Calculated properties

compound & space group & case & method & remark & result \\
\hline
Cu2InGaSe4 & I-42m & - & r²SCAN+SOC & - & volume 23.1 Å³/atom \\
AgHg₂GaTe₄ & I4̄2m & -2.4% (001) biaxial strain & PBEsol & - & volume 31.6 Å³/atom \\
AuAlTe₂ & I4̄2d & - & PBEsol+SOC & - & enthalpy of formation -0.21 eV atom⁻¹ \\
Ni₃Al₂Sn & P3̄m1 & - & PBEsol & without LO-TO splitting & highest Γ-point phonon frequency 304 cm⁻¹ \\
InGa₂Al₂P₅ & Imm2 & - & HSE06 & - & computed electronic band gap 2.25 eV \\
Sn₂Ge₅Pb & R3m & - & HSE06 & - & enthalpy of formation 0.16 eV atom⁻¹ \\
Y₆In₂O & Fm3̄m & - & LAK & doubtful: it includes the strain energy of another functional's geometry & enthalpy of formation -0.96 eV atom⁻¹ \\
Au2Al2SSe3 & C2 & - & SOGGA11 & doubtful: it relaxed to a cell whose proportions differ from the given one's by over 8% & computed minimum direct energy gap 2.621 eV \\